First-principles data

PBEsol predicts that a (11$\bar{2}$0)-oriented film of YCuP (around 8 Å in thickness, indices relative to the ordered structure's axes) has a work function φ of 3.9 eV.
r2SCAN gives Hf$_{2}$CSb(11$\bar{2}$0) surface (space group R$\bar{3}$m) (5.1 Å thick film) a work function φ of 4.2 eV.
r2SCAN gives VRh$_{5}$(010) surface (space group Cmmm) (22.5 Å thick film) a work function φ of 4.7 eV.
HSE06 predicts that Zr$_{2}$Co$_{2}$Sn(100) surface (space group P4/mbm) (14.2 Å thick film) has a work function φ of 3.2 eV.
rVV10 gives an atomically thin sheet of ZrTiSe$_{2}$Te$_{2}$ (space group P2/m) (1-layer-thick film) a work function φ of 5.1 eV.
HSEsol predicts that Ir$_{5}$Pt(010) surface (space group Cmmm) (5.8 Å thick film) has a work function φ of 5.7 eV.
HSE06 predicts that a (11$\bar{2}$0)-oriented film of PdSe$_{2}$ (approximately 8 Å thick) has a work function φ of 4.9 eV.
WC gives a (110) film of YZrZn2 (about 7 Å thick (on the ordered crystal's own axes)) a work function φ of 2.8 eV.